ordered ZnSe₀.₄Te₀.₆ (Imm2), neutral tellurium-on-selenium antisite (Te_{Se}), 30-atom cell, from the pure elements
functional: r²SCAN
defect formation energy: 0.55 eV

In₆GaAlP₈ (R3m), neutral indium monovacancy (V_{In}) (site 5 of 6), 48-atom cell, from the pure elements
functional: r²SCAN
defect formation energy: 4.69 eV

Zr₂PdAu (P4/mmm), neutral gold-on-palladium antisite (Au_{Pd}), 32-atom cell, from the pure elements
functional: GGA-PBEsol
defect formation energy: 0.16 eV

Pd₃Cu₅ (Cmmm), neutral palladium monovacancy (V_{Pd}) (next to 10 Cu and 2 Pd), 32-atom cell, Cu-rich
functional: vdW-DF3-opt2
remark: doubtful: it includes the strain energy of another functional's geometry
defect formation energy: 1.27 eV

Y₂FeZnC (P4/mmm), neutral carbon monovacancy (V_{C}), 30-atom cell, from the pure elements
functional: r²SCAN
remark: doubtful: the cells may be in different spin or electronic states, so their differences needn't come from the stated change
defect formation energy: 0.36 eV

InGaAsSb (P222₁), neutral oxygen in an interstitial position (Oᵢ), 32-atom cell, from the pure elements
functional: SevenNet-0+D3(BJ) (machine-learned potential)
defect formation energy: -1.28 eV

Sn₃GeS₂Se₆ (P3m1), neutral germanium-on-sulfur antisite (Ge_{S}) (site 1 of 2), 36-atom cell, from the pure elements
functional: rev-vdW-DF2
defect formation energy: 1.82 eV

La5SnGe2 (Fmmm), neutral La vacancy (14-fold site), 32-atom cell, from the pure elements
functional: PET-OMat-S (machine-learned potential)
defect formation energy: 1.25 eV